Al(iPr)3 adsorbed on α-cristobalite SiO2(101) with 4.9 single silanols per nm², coverage 0.61 per nm², intact | HSE06-D3//r²SCAN+rVV10 (remark: the same calculation in r2SCAN+rVV10 missed its lab check) | E_slab+ads − E_slab − E_ads,free -1.47 eV
Al(NMe2)3 adsorbed on Si(100)-(2×1), with one Cl on each dimer atom, coverage 0.85 per nm², intact | rev-vdW-DF2//r²SCAN+rVV10 (remark: not checked against measurements; the gap nearly closes, so it's sensitive to the cell and method; counts from the monomer, though the vapour can be largely dimers; at best metastable, as a reacted form is lower in r2SCAN+rVV10) | E_slab+ads − E_slab − E_ads,free -0.54 eV